When Pd(P) (site 1 of 4) in beta-ZnP2 (1 in 32) is calculated with r2SCAN+rVV10, the substitutional energy is 1.68 eV.

We ran HSE06 hybrid DFT on Si substituting for Sn in BeAg2SnS4 [I-42m] (1 in 4) (remark: doubtful: it includes the strain energy of another functional's geometry) and found that its substitutional energy is -0.56 eV.